Computed values

Compound & Symmetry & System & Functional & Remark & Result & experimental value \\
\hline
Pt$_4$S$_3$Se$_5$ & P3m1 & - & LDA (VWN) & - & DOS within ~0.4 eV of E$_F$ 0.215 states/eV per atom & - \\
TeSe2 & C2 & -1.6% uniaxial strain along [010] & optPBE-vdW & doubtful: it relaxed to a cell whose proportions differ from the given one's by over 8%; without LO-TO splitting & highest optical phonon frequency at Γ 175 1/cm & - \\
hcp Au & P63/mmc & +0.5% uniaxial strain along [11-20] & HSE12s & - & DOS within ~0.2 eV of E$_F$ 0.256 states/eV per atom; mean magnitude of the group velocity on the Fermi surface 14.62 10⁵ m/s & - \\
InAlPSb & P$\bar{4}$m2 & - & DFT-PBEsol & doubtful: the gap is so narrow that the bands may be crossed or inverted & computed E$_g$^dir 0.135 eV & - \\
Rb$_2$NaAuO & P4/mmm & - & vdW-DF3-opt2 & - & V/N 28.2 Å^3/atom & - \\
Ti$_3$NbRu & R3m & - & DFT-PBEsol & - & incompressibility 161 GPa & - \\
MgSe$_2$ & Pnnm & - & WC & - & computed E$_g$^dir 1.142 eV & - \\
Ag$_4$S$_3$O$_3$ & P1 & under biaxial strain of -1% in the (100) plane & r2SCANh & doubtful & computed energy band gap 0.84 eV & - \\
Ga$_2$O$_3$ & Pnma & - & DFT-PBEsol & - & long-wavelength index of refraction (isotropic average) 1.958 & Ga2O3 (C2/m): refractive index 1.88 (single crystal, at 980 nm, higher of two values) \\
InAl5Sb6 & C222 & - & DD-RSH-CAM & - & computed E$_g$^dir 1.775 eV & - \\
HfTiSe$_4$ & P2/m & under biaxial strain of +1% in the (100) plane & r2SCAN+D3(BJ) & - & a 6.080 Å; b 3.690 Å; c 6.390 Å; density 6.281 g cm⁻³; average nearest-neighbor distance 2.593 Å; shortest Ti–neighbor distance in the first coordination shell 2.581 Å & - \\
HfSnS$_2$ & R$\bar{3}$m & - & PET-OMat-S (machine-learned potential) & - & lowest zone-center optical phonon frequency (negative if imaginary) 58.52 1/cm & - \\